Computed values

Formula & Case & Method & Remark & Result \\
\hline
W (110), bare & inhibitor layer of butanal (bound by butanal → C4H7O* + ½ H2), 1.48 nm² cell & RPBE//r2SCAN+rVV10 & r2SCAN+rVV10 missed its lab check on layers' densities and losses & full-layer coverage, until sites run out or further molecules gain over 2.0 eV less than the first 4.0 molecules per nm² \\
bare Mo(110) & inhibitor layer of methanethiol (bound by MeSH → CH3S* + ½ H2), 1.54 nm² cell & RPBE//r2SCAN+rVV10 & r2SCAN+rVV10 missed its lab check on layers' densities and losses; its electronic state is in doubt & full-layer coverage, until sites run out or further molecules gain over 2.0 eV less than the first 6.5 molecules per nm² \\
amorphous Al2O3 with 7.2 OH/nm² & inhibitor layer of imidazole (bound by imidazole → imidazole*), 1.11 nm² cell & ωB97M-V//r2SCAN+rVV10 & r2SCAN+rVV10 missed its lab check on layers' densities and losses; one more molecule would fit; one patch of a glass that a learned potential made; the slab has a lower form & full-layer coverage, until sites run out or further molecules gain over 0.5 eV less than the first 1.8 molecules per nm² \\
amorphous SiO2 with 4.1 OH/nm² & inhibitor layer of 1-hexene (bound by BuCHCH2 + H* → C6H13*), 1.45 nm² cell & ωB97M-V//r2SCAN+rVV10 & r2SCAN+rVV10 missed its lab check on layers' densities and losses; one patch of a glass that a learned potential made; the slab has a lower form; this layer may not form & full-layer coverage, until sites run out or further molecules gain over 0.6 eV less than the first 3.4 molecules per nm² \\